Computed values

According to GGA-PBE, FeSi-type ruthenium monosilicide(001) (16.6 Å thin film) has a surface energy per unit area of 2.10 J m⁻².
According to GGA-PBE, LiNbO3-type zinc metagermanate(112̄0) (R3c) (7.6 Å thin film) has an avg. NN distance rNN of 1.843 Å, a vertical distance between the film's topmost and bottommost nuclei of 7.312 Å and a shortest interatomic distance d_min of 1.739 Å.
At the HSE06+D3(BJ) level, a F-on-O substitution (site 2 of 4) in CaZn₃O₄ (R3m) (25% F doping) (remark: doubtful) shows a total magnetization of the cell of 0.360 μB and a largest local magnetic moment (spin contribution) of 0.042 μB.
At the r²SCAN level, SnGe (P63mc) shows a calculated energy gap of 0.00 eV.
According to GGA-PBE, Sc2TaNbO8 (C222) (remark: doubtful) has a direction-averaged hole mass mh (harmonic mean) of 1.850 mₑ.
According to LDA, zinc silicon nitride (ZnSiN₂) (R3m) has a direction-averaged hole mass mh (harmonic mean) of 0.593 mₑ.
According to revTPSS, the (001) surface of ZrTiO4 (P21) (10.3 Å film) has an EA of 1.46 eV.
According to GGA-PBE, MgIn₅(101̄0) (P6̄2m) (5.0 Å thin film) has an avg. NN distance rNN of 3.142 Å, a vertical distance between the film's topmost and bottommost nuclei of 3.260 Å and a shortest interatomic distance d_min of 3.129 Å.